First-principles data

[HSE06] Cu₂CdGeTe₄ [I4̄2m], 2 GPa: calculated band gap = 0.80 eV